Formula & System & Functional & Remark & Smallest bond length d(Ge–Br) [Å] & max. Ge-Br bond distance [Å] & Length of the shortest bond from germanium to surface copper [Å] & Longest adsorbate–surface Ge–Cu bond [Å] & Δz above the uppermost heavy atom of the adsorbate-free surface [Å] \\
\hline
clean Cu(111) & Ge atom (in Br2Ge; bonded to 2 Br, and to 3 Cu of the surface) of reacted GeBr4 (split into Br2Ge (on Cu) and 2 × Br (on Cu)), at a coverage of 1.14/nm² & r²SCAN+rVV10 & other products may be lower & 2.68 & 2.75 & 2.37 & 2.78 & 2.1 \\